Computed values

According to r²SCAN, As4LaRbRu4 (#123) has a heat of formation of -0.7 eV atom⁻¹.
At the HSE level, AgAtMn12Se12 (#1) shows a volume per atom of 27 Å3/atom.
At the r²SCAN level, Mo2Si (#140) shows a heat of formation of -0.3 eV atom⁻¹.
According to r²SCAN, Sc2MoSi2 (Immm) has a heat of formation of -0.6 eV atom⁻¹.
At the r2SCAN+rVV10 level, Ag2Hg2SbZr15 (#167) shows a crystal density of 8.19 g cm⁻³, a signed distance to the hull of all other phases (positive above) of 30 meV per atom, an atomization energy per atom of 5.23 eV atom⁻¹ and a density of states at the Fermi level of 0.60 per eV per atom.
At the HSE level, CsAs3O6 (P21) shows a calculated minimum direct energy gap of 5.06 eV, a calculated Eg^SOC of 4.94 eV, a crystal density of 3.36 g cm⁻³ and a signed distance to the hull of all other phases (positive above) of 14 meV per atom.
According to r²SCAN, Zr2V2C3 (C2/m) has a heat of formation of -0.8 eV atom⁻¹.
According to r2SCAN+U with 0 eV on W, α-O3W (#130) (element: O, u: W 0) has a surface oxygen vacancy formation energy of 4.43 eV.
According to r²SCAN, inverse Heusler CoMn2Si has a bulk modulus B of 167 GPa.
According to r²SCAN, Ti7InB12Sb (P3m1) has a crystal density of 5.32 g cm⁻³, a signed distance to the hull of all other phases (positive above) of 46 meV per atom, an atomization energy per atom of 6.30 eV atom⁻¹ and a density of states at the Fermi level of 0.16 per eV per atom.
At the r²SCAN level, Ba3MgO4 (#167) shows a volume per atom of 19 Å3/atom.
According to r²SCAN, the (21-31) surface of BaPt5 (#191) has a WF of 4.3 eV.
At the r²SCAN level, PbCdO3·H2O (#38) shows a volume per atom of 12 Å3/atom.
At the HSE06+D3 level, Cu3I4Li (#62) shows a calculated bandgap of 3.2 eV.
According to r²SCAN, Ag2HfO3 (#157) has a shear modulus μ of 27 GPa and a Young's modulus E of 72 GPa.
At the r²SCAN level, Ir2TcW (#40) shows a crystal density of 19.11 g cm⁻³, a signed distance to the hull of all other phases (positive above) of 57 meV per atom, an atomization energy per atom of 7.44 eV atom⁻¹ and a density of states at the Fermi level of 0.49 per eV per atom.
According to r²SCAN, SbSc2 (#129) has a crystal density of 5.05 g cm⁻³, a signed distance to the hull of all other phases (positive above) of 7 meV per atom and an atomization energy per atom of 4.43 eV atom⁻¹.
At the band alignment in G0W0 (on r2SCAN's bands) level, the (010) surface of RbInW2O8 (P2/c) shows an IP (G0W0, most stable surface) of 7.88 eV and a depth of the G0W0 quasiparticle conduction band edge below the vacuum level of 2.68 eV.
According to r2SCAN+rVV10, GeHgIn2N4 (#121) has a bulk modulus B of 152 GPa.
At the r²SCAN level, the (011) surface of Hf2Sc2Si3Zr (#63) shows a γ_surf of 1.8 J/m2.
According to r2SCAN+U, Al7Cr7O48Sb8SnTl (#1) has a crystal density of 5.87 g cm⁻³ and a signed distance to the hull of all other phases (positive above) of 43 meV per atom.
At the r2SCAN+rVV10 level, In3SbSe6 (#12) shows a net magnetization of 0.0 μ_B/atom.
According to r²SCAN, AlGa2InO6 (#12) has a calculated bandgap of 3.0 eV.
At the r2SCAN+U+rVV10 level, the (0001) surface of CuGd2O4Rb (#164) (remark: may be polar) shows a γ_surf of 1.8 J/m2.